Simulation summary

formula & space group & method & bulk modulus [GPa] \\
\hline
NaCo₄GeO₁₀ & C2/m, #12 & DFT (r2SCAN) & 62 \\
Rh$_{2}$InSn$_{2}$Sb & No. 42 & DFT (r2SCAN) & 121 \\
Ti$_{8}$NbSi$_{15}$O$_{47}$N & No. 1 & DFT (r2SCAN) & 110 \\
scandium sesquisulfide (Sc$_{2}$S$_{3}$) & No. 12 & r2SCAN+D4 & 42 \\
VFePt$_{2}$ & No. 123 & DFT (r2SCAN) & 213 \\
Cs$_{12}$Ag$_{5}$BiCuTa$_{5}$Te$_{24}$ & No. 22 & r2SCAN+rVV10 & 16 \\
lanthanum disilicide (LaSi$_{2}$) & No. 131 & DFT (r2SCAN) & 81 \\
sodium magnesium orthophosphate (NaMgPO$_{4}$) & No. 62 & DFT (r2SCAN) & 99 \\
ScHfN$_{2}$ & No. 194 & DFT (r2SCAN) & 243 \\
NbGa$_{2}$Al & No. 139 & DFT (r2SCAN) & 136 \\
Ga$_{3}$Si$_{6}$N$_{11}$ & No. 189 & DFT (r2SCAN) & 141 \\
Cu2Si2As2SeS & Pm & DFT (r2SCAN) & 81 \\